Crystal; Symmetry; Case; Theory; Result
K3AgAu2Cl9; P-3m1; 197Au Mössbauer spectrum; r²SCAN+rVV10; "quadrupole splitting (Au) 0.09 mm/s; field gradient Vzz (Au) 0.87 ×10²¹ V/m²; field gradient's asymmetry (Au) 0.00"
Au2 Sb1 Y5; I4/mcm; Mössbauer hyperfine parameters of 197Au; r2SCAN; "quadrupole splitting (Au) -1.99 mm/s; field gradient Vzz (Au) -17.5 ×10²¹ V/m²; field gradient's asymmetry (Au) 0.66"
Au2 La8 Si1; C2/m; Mössbauer hyperfine parameters of 197Au; r2SCAN; "quadrupole splitting (Au) 1.71 mm/s; field gradient Vzz (Au) 15.0 ×10²¹ V/m²; field gradient's asymmetry (Au) 0.66"
Au1 Ga3 Ti12; Pmmm; Mössbauer hyperfine parameters of 197Au; r2SCAN; "quadrupole splitting (Au) -0.17 mm/s; field gradient Vzz (Au) -1.61 ×10²¹ V/m²; field gradient's asymmetry (Au) 0.29"
KAuO; I4/mmm; 197Au Mössbauer spectrum; r2SCAN; "quadrupole splitting (Au) -4.51 mm/s; field gradient Vzz (Au) -42.4 ×10²¹ V/m²; field gradient's asymmetry (Au) 0.16"
AuP2; C2/c; 197Au Mössbauer spectrum; r2SCAN; "quadrupole splitting (Au) 3.78 mm/s; field gradient Vzz (Au) 35.5 ×10²¹ V/m²; field gradient's asymmetry (Au) 0.16"
Ca7Au3; P63mc; 197Au Mössbauer spectrum; r2SCAN; "quadrupole splitting (Au) 1.41 mm/s; field gradient Vzz (Au) 12.6 ×10²¹ V/m²; field gradient's asymmetry (Au) 0.55"
B4 Ir2 Rh3 Y2; Fmmm; Mössbauer hyperfine parameters of 193Ir; r2SCAN; "quadrupole splitting (Ir) -2.01 mm/s; field gradient Vzz (Ir) -11.6 ×10²¹ V/m²; field gradient's asymmetry (Ir) 0.87"
Au1 Cu3 La2 Sn4; P-4m2; Mössbauer hyperfine parameters of 197Au; r2SCAN; "quadrupole splitting (Au) -0.78 mm/s; field gradient Vzz (Au) -7.38 ×10²¹ V/m²; field gradient's asymmetry (Au) 0.00"
Au1 Ba8 Sb5; I-4; Mössbauer hyperfine parameters of 197Au; r²SCAN+rVV10; "quadrupole splitting (Au) -0.10 mm/s; field gradient Vzz (Au) -0.90 ×10²¹ V/m²; field gradient's asymmetry (Au) 0.00"
Al1 Ir1 Zn2; I4/mmm; Mössbauer hyperfine parameters of 193Ir; r2SCAN; "quadrupole splitting (Ir) -2.46 mm/s; field gradient Vzz (Ir) -16.0 ×10²¹ V/m²; field gradient's asymmetry (Ir) 0.00"
Ir2 Mg2 Sc1; Cmmm; Mössbauer hyperfine parameters of 193Ir; r2SCAN; "quadrupole splitting (Ir) 2.79 mm/s; field gradient Vzz (Ir) 18.0 ×10²¹ V/m²; field gradient's asymmetry (Ir) 0.21"
Co2 Ir1 Ni1 Se8; P2/m; Mössbauer hyperfine parameters of 193Ir; r2SCAN; "quadrupole splitting (Ir) 1.22 mm/s; field gradient Vzz (Ir) 7.15 ×10²¹ V/m²; field gradient's asymmetry (Ir) 0.83"
Al1 Au1 Sn1; P4/nmm; Mössbauer hyperfine parameters of 197Au; r2SCAN; "quadrupole splitting (Au) 0.39 mm/s; field gradient Vzz (Au) 3.69 ×10²¹ V/m²; field gradient's asymmetry (Au) 0.00"
Au2 La7 Pt2; Imm2; Mössbauer hyperfine parameters of 197Au; r2SCAN; "quadrupole splitting (Au) -2.26 mm/s; field gradient Vzz (Au) -20.9 ×10²¹ V/m²; field gradient's asymmetry (Au) 0.35"
Au1 Ba6 Pt1 Rh1; P-31c; Mössbauer hyperfine parameters of 197Au; r2SCAN; "quadrupole splitting (Au) -0.23 mm/s; field gradient Vzz (Au) -2.12 ×10²¹ V/m²; field gradient's asymmetry (Au) 0.00"
Ir1 La1 Mn1 Si2; I-4m2; Mössbauer hyperfine parameters of 193Ir; r2SCAN; "quadrupole splitting (Ir) -0.45 mm/s; field gradient Vzz (Ir) -2.82 ×10²¹ V/m²; field gradient's asymmetry (Ir) 0.44"
Au1 Sb1 Se1; Pmn2_1; Mössbauer hyperfine parameters of 197Au; r²SCAN+rVV10; "quadrupole splitting (Au) 1.74 mm/s; field gradient Vzz (Au) 16.4 ×10²¹ V/m²; field gradient's asymmetry (Au) 0.07"
Al1 Au1 Ba1 Ge2; I4mm; Mössbauer hyperfine parameters of 197Au; r2SCAN; "quadrupole splitting (Au) -0.77 mm/s; field gradient Vzz (Au) -7.25 ×10²¹ V/m²; field gradient's asymmetry (Au) 0.00"
In12 Ir6 Sr1; R-3m; Mössbauer hyperfine parameters of 193Ir; r2SCAN; "quadrupole splitting (Ir) 0.77 mm/s; field gradient Vzz (Ir) 4.78 ×10²¹ V/m²; field gradient's asymmetry (Ir) 0.50"
La3IrSn3Ge2; P-62m; 193Ir Mössbauer spectrum; r2SCAN; "quadrupole splitting (Ir) 0.91 mm/s; field gradient Vzz (Ir) 5.91 ×10²¹ V/m²; field gradient's asymmetry (Ir) 0.00"
Ca2 Ir1 O6 Y1; P2_1/c; Mössbauer hyperfine parameters of 193Ir; r2SCAN; "quadrupole splitting (Ir) 2.62 mm/s; field gradient Vzz (Ir) 16.5 ×10²¹ V/m²; field gradient's asymmetry (Ir) 0.45"
Ag2 Au1 Mn1; I-4m2; Mössbauer hyperfine parameters of 197Au; r2SCAN; "quadrupole splitting (Au) -0.13 mm/s; field gradient Vzz (Au) -1.18 ×10²¹ V/m²; field gradient's asymmetry (Au) 0.65"
Au1 Ca1 La1 Te3; Cmcm; Mössbauer hyperfine parameters of 197Au; r²SCAN+rVV10; "quadrupole splitting (Au) 0.90 mm/s; field gradient Vzz (Au) 7.36 ×10²¹ V/m²; field gradient's asymmetry (Au) 0.98"